Q: What does DFT (r2SCAN) give for Hf5C3Si2 (C2/m)?
A: The DOS near EF (about ±0.4 eV) is 0.284 states/eV per atom.